Computed values

Crystal & Case & Method & Remark & Initial-state Ga 1s binding-energy shift (relative to its element's mean in the defect-free film) [eV] & Initial-state Ga 1s binding-energy shift (relative to the same atom without the defect) [eV] \\
\hline
low-density a-InGaZnO$_{4}$ (ρ = 4.75 g/cm³) & Ga atom (bonded to 4 O; 2.95 Å from the defect) at an O vacancy holding one H (charge +1; as H on metal; the missing O was bonded to 1 In, 2 Ga and 1 Zn; nearest metals Ga at 1.9 Å, Ga at 2.2 Å, In at 2.3 Å, Zn at 2.5 Å and Ga at 3.0 Å) & r²SCAN & not checked against measurements; a learned potential made the glass; without the cell's charged background, about 0.2 eV higher per unit of positive charge; with the core hole its sign may differ & -0.35 & -0.01 \\